DFT results

1. oxygen on Mo(110), after 10 L of O2 at 450 K: PET-MAD (a learned potential) adsorption energy of the last O atoms -4.24 eV, mean O adsorption energy -4.76 eV